{"formula": "layered hexagonal (held flat) AlN with La on 8.33% of the cation sites", "case": "clamped to the wurtzite phase's (0001) plane at +1% biaxial strain, one quasi-random Al44La4N48 cell", "xc": "r2SCAN", "remark": "not checked against measurements", "relative energy (wurtzite film = 0) [meV per formula unit]": 385.1}
{"formula": "AlN (aluminum nitride)", "case": "complex of a vacancy on the N sublattice and a vacancy on the Al sublattice, charge +3, spin 3/2, about Cs symmetry, nucleus: Al with 4 N at 1.87 to 1.89 Å, 1.89 Å from the atom with the most spin, mean of 2 alike, the higher in isotropic coupling's size of 2 such", "xc": "PBEsol on HSE06 geometries", "remark": "a state with opposed spins is lower; the ground state is unsure; the isotropic part lacks core polarization", "isotropic component of the aluminum-27 hyperfine interaction [MHz]": -8.14, "²⁷Al dipolar hyperfine coupling b (A_∥ = a_iso + 2b) [MHz]": 0.27}
{"formula": "clean Mo(110)", "case": "In atom (bonded to 3 C, and to 3 Mo of the surface) of intact adsorbed InMe3, 0.89 nm⁻² coverage", "xc": "r2SCAN ΔSCF on r2SCAN+rVV10 geometries", "remark": "its lab check passed, but had no case like this; partly dissociated, with a bond stretched by over 18%; its calibration, in a metal, may not carry over; at best metastable, as a reacted form is lower", "In 3d5/2 core-level binding energy (CLBE, Fermi-level reference, aligned to one measured peak) [eV]": 443.51}
{"formula": "H2O adsorbed on β-Si3N4(0001) with 6.0 Si-H and 6.0 NH per nm²", "case": "coverage 0.67 per nm², intact", "xc": "RPA+rSE@PBEsol//r2SCAN+rVV10", "remark": "not checked against measurements", "adsorption energy, defined as E(adsorbate/surface) − E(surface) − E(free adsorbate) [eV]": -0.39}
{"formula": "V_O + SH near the interface of a-SiO₂ on a-InGaZnO₄ (model no. 2)", "case": "in the amorphous InGaZnO₄, 1.2 Å away from interface 1", "xc": "HSE06", "remark": "one site in one model; the defect moves or rebonds away from this site; a nearby site is lower; a lower structure may be missing; the passivant doesn't stay bonded at the defect; includes a wider rearrangement of the stack; not checked against measurements", "E_b vs. free SH radical (E_F = E_VBM of a-InGaZnO₄, positive if bound) [eV]": 0.97, "SH binding energy E_b (vs. free radical, positive = bound, E_F at a-InGaZnO₄ midgap) [eV]": 2.29, "binding energy relative to an isolated SH radical (positive if bound) with the Fermi level at the conduction band minimum of amorphous InGaZnO₄ [eV]": 3.60}
{"formula": "amorphous SiO2 with 4.1 OH per nm²", "case": "etch step (*O)2SiF2 + HF(g) → (*O)SiF3 + *OH (HF breaking the Si-O back bond, with a neighbouring group of the surface as the proton's relay), at a site where one Si atom starts bonded to F at 1.58, F at 1.58, O at 1.59, O at 1.61 Å, 1.45 nm² cell", "xc": "RPBE//r2SCAN+rVV10", "remark": "not checked against measurements; one patch of a glass that a learned potential made; one site of one small amorphous model; the surface is metastable, as it has a lower form", "adsorption energy before reaction (negative if bound) [eV]": -0.33}
{"formula": "gas-phase dissociative electron attachment e⁻ + Ga(MeCp)Me2 → Ga(MeCp)Me + CH3⁻", "xc": "B2GP-PLYP-D3(BJ)//ωB97X-D3(BJ)", "remark": "not checked against measurements", "thermochemical threshold at 0 K [eV]": 3.16}
{"formula": "amorphous In-Ga-Zn oxide (In:Ga:Zn = 1:3:6)", "case": "In atom (bonded to 5 O; 2.67 Å from the defect) at an O vacancy holding two H (charge +2; as one H on metal and a hydroxyl; the missing O was bonded to 1 Ga and 3 Zn; nearest metals Ga at 1.8 Å, Zn at 2.1 Å, Zn at 2.3 Å, Zn at 2.8 Å and Zn at 3.3 Å)", "xc": "r2SCAN", "remark": "not checked against measurements; a learned potential made the glass; the structure isn't a minimum in HSE06; without the cell's charged background, about 0.2 eV higher per unit of positive charge; with the core hole its sign may differ", "initial-state In 1s core-level binding energy shift relative to the In average in the defect-free film [eV]": 0.30, "ΔE_B(In 1s, initial state) with respect to the same site in the defect-free cell [eV]": 0.10}
{"formula": "free-standing (110) slab of monoclinic (P21/c) ZrO₂ with 8 cation layers", "case": "with 4 adsorbed H₂O per face in a 39 Å² surface unit cell", "xc": "r2SCAN+rVV10", "remark": "not checked against measurements", "energy above the monoclinic bulk (space group P21/c), with H₂O referenced to the free molecule at 0 K [meV per cation]": -191.6}
{"formula": "GeSi3", "sg": "P-4m2", "case": "Co on Si's site, an ordered alloy, on the 1c site with 4 Si neighbours at a mean 2.36 Å", "xc": "r2SCAN", "remark": "this charge state isn't settled; may be far off, from a poor partition", "Bader charge on Co for defect charge state q = -1 [e]": -0.72}
{"formula": "TiN (titanium mononitride)", "sg": "Fm3̄m", "case": "under uniaxial strain perpendicular to (110), in-plane lattice parameters fixed", "xc": "r2SCAN", "remark": "run without spin, though a magnetic state lies lower at the highest stress; past the first instability in r2SCAN", "Ti-N bond length (most elongated bond of this type) under a tensile strain of 27% [Å]": 2.418, "Ti-N bond length (most elongated bond of this type) under a tensile strain of 30% [Å]": 2.454, "Ti-N bond length (most elongated bond of this type) under a tensile strain of 33% [Å]": 2.489, "Ti-N bond length (most elongated bond of this type) under a tensile strain of 36% [Å]": 2.525, "Ti-N bond length (most elongated bond of this type) under a tensile strain of 39% [Å]": 2.562}
{"formula": "YNi4Si", "sg": "Cmmm", "case": "with the a axis shorter than b", "xc": "HSE06", "remark": "not checked against measurements; this method has a lower state, which isn't used", "Sharvin conductance per unit area through the (111) plane [×10¹⁵ S/m²]": 0.619, "orientation-averaged ballistic conductance per unit area [×10¹⁵ S/m²]": 0.629}